First-principles data

Formula  Symmetry  Method  Mean atomic volume [Å^3/atom]
Hf6C4P  Cmcm  r²SCAN  14
MgNi5P  P4/mmm  r²SCAN  12
TaIr2  Cmmm, #65  r²SCAN  15
La2YCo  Pnma  r²SCAN  29
Ni7P4  P-6m2, #187  r²SCAN  11
TiAsO4  Cm, #8  r2SCAN+U  13
YTiAsO  P4/nmm, #129  r²SCAN  17
Au2PdIn  F-43m, #216  r²SCAN  18
SrCoGa2  Cmcm, #63  r²SCAN  21
Rb2C3O3N3H  Cmcm  r²SCAN  14
Pd14SbAs  Amm2  r²SCAN  15
AgPd3F9  C2/c  r²SCAN  15
molybdenum oxydichloride  Cm, #8  r2SCAN+U+rVV10  20
Ti6FeCo  Amm2, #38  r²SCAN  16
Ti3Ru4Sn  Pmmm, #47  r²SCAN  15
RbAt2F  P4/mmm  r2SCAN+rVV10  37